HBr-covered Si(100), 0.8 molecules/nm² adsorbed on the clean p(2×2) buckled-dimer reconstruction (1.18 nm² cell) was studied in RPBE//r2SCAN+rVV10 (remark: r2SCAN+rVV10 missed its lab check on level shifts), where its vacuum-level shift ΔE_vac from the unmodified surface, with the slab-interior potential as reference equals 0.07 eV.

α-cristobalite SiO2(101) with 4.9 single silanols per nm², after adsorbing 1.2 HCl per nm² (1.63 nm² cell) was studied in HSE06//r2SCAN+rVV10, where its vacuum-level shift ΔE_vac from the unmodified surface, with the slab-interior potential as reference equals 0.28 eV.

the (0001) surface of β-Si₃N₄ bearing 6.0 NH₂ and 6.0 NH per nm², after 0.7 NH₂ per nm² were replaced by Br (1.50 nm² cell) was studied in r2SCAN+rVV10, where its vacuum-level shift ΔE_vac from the unmodified surface, with the slab-interior potential as reference equals 0.33 eV.

Within HSE06//r2SCAN+rVV10, AlN(10-10), with one OH on each top Al and one H on each top N, after adsorbing 1.1 HF per nm² (0.93 nm² cell) (remark: a rebuilt layer, which a real surface needn't reach; the starting surface has a lower form) is found to have a vacuum-level shift ΔE_vac from the unmodified surface, with the slab-interior potential as reference of -0.87 eV.